According to LAK on r2SCAN geometries, an In atom (bonded to 5 O; 3.94 Å from the defect) at an O vacancy holding one H (charge +1; as H on metal; the missing O was bonded to 3 Ga; nearest metals Ga at 1.8 Å, Ga at 2.2 Å, Ga at 2.3 Å, Ga at 2.8 Å and Ga at 3.4 Å) in amorphous In-Ga oxide (In:Ga = 1:5) (remark: such values missed their lab check, which had only other elements; a learned potential made the glass) has a quadrupole coupling C_Q of ¹¹⁵In of -303 MHz. At the binary-encounter-Bethe (BEB) theory on Hartree-Fock orbitals with an ωB97M-V threshold level, gaseous cod (name: 1,5-cyclooctadiene) (remark: not checked against measurements) shows an electron energy at the peak of the ionization cross section of 74 eV. At the ωB97M-V/C-PCM//B3LYP-D4 with no outer waters and a literature proton hydration energy level, the aqueous equilibrium [MoO(OH)3(H2O)] + Cl⁻ + H⁺ ⇌ [MoOCl(OH)2(H2O)2] (remark: not checked against measurements, and ωB97M-V/SMD's mean absolute error on binding constants is 8.1 log units) shows a log10 of the equilibrium constant at 25 °C of 4.5. According to r2SCAN meta-GGA, an O atom (neighbours In at 2.06 Å (which has 5 O), In at 2.12 Å (5 O), In at 2.20 Å (6 O); 2.49 Å from the defect) at interstitial H (charge -1; as H on metal; nearest metals Zn at 1.7 Å, In at 1.8 Å, In at 2.8 Å, Ga at 3.3 Å and Zn at 3.5 Å) in a-InGaZnO4 (cooling rate 3 K/ps) (remark: such values missed their lab check; a learned potential made the glass; usually not the lowest form at this charge) has a quadrupole coupling C_Q of ¹⁷O of 5.96 MHz and a field-gradient asymmetry η of 0.26. According to r2SCAN+rVV10//rev-vdW-DF2, the reaction Ir(EtCp)(chd)* + O* → Ir(cyclo[CH2CHCHCHCHCH])(EtCp)* + OH* on Ir(211) (chd: 1,3-cyclohexadiene) (remark: the same calculation in rev-vdW-DF2 missed its lab check; a much lower path may exist) has an activation barrier from the separately adsorbed reactants of 1.92 eV. At the LDA on r2SCAN+rVV10 geometries level, a freestanding (010)-oriented ZrO2 thin film 6 cation layers thick, cut from the ferroelectric orthorhombic Pca2_1 phase (polar axis c, with 1 HF taken up on each face per 27 Å² cell) (remark: not checked against measurements) shows a surface energy (mean of both faces, relative to the crystal and free HF at 0 K) of 0.44 J/m², an energy relative to the bulk monoclinic (P21/c) phase and free HF at 0 K of 163.3 meV per cation, an energy of the crystal that it was cut from relative to the bulk monoclinic (P21/c) phase of 40.1 meV per cation and an energy change from the bare film (per HF taken up, negative if favorable) of -2.489 eV. At the transition-state theory on optB88-vdW//r2SCAN+rVV10 level, the reaction N-H* + MoCl5 → N-MoCl4* + HCl at a full inhibitor layer of 1,2,4-triazole (bound by triazole + NH2* → C2H2N3* + NH3; 3.4 per nm²), less one molecule per cell, on a-Si3N4 slab terminated by NH2 (4.3 nm⁻²) and NH (4.3 nm⁻²) (1.16 nm² cell, gas at 10 Pa) (remark: not checked against measurements; an unconfirmed saddle; its edge-sharing tetrahedra may be unusually reactive; one patch of a glass that a learned potential made; the slab has a lower form; with estimated vibrations) shows a Arrhenius activation energy of the reaction from the adsorbed state (400 °C) of 1.48 eV, a log10 of the rate constant of the reaction from the adsorbed state in s⁻¹ (400 °C) of 2.2, a log10 of the reverse rate constant in s⁻¹ (400 °C) of 10.9 and a log10 of the reaction probability per collision (400 °C) of -3.8. According to HSE06-D3(BJ)//r2SCAN+rVV10, the reaction GeH4(g) → GeH3* + H* (dissociative adsorption) at the two atoms of the upper terrace's last dimer (bare Si and bare Si) on otherwise H-passivated Si(001)-2×1 surface with rebonded SB steps (4.73 nm² cell) (remark: r2SCAN+rVV10 missed its lab check on barriers) has an activation barrier (from the adsorbed state) of 0.24 eV, a transition-state energy (relative to the separated reactants) of -0.06 eV, a reverse barrier of 2.41 eV and an overall barrier (largest rise from any state to a later one) of 0.24 eV.